{"formula": "ScZrNi", "sg": "P4/mbm", "case": "compare: structure", "xc": "LDA against the same structure relaxed again", "E − E_ref (LDA, ref: lower-energy structure in the trial report) [meV atom⁻¹]": 64}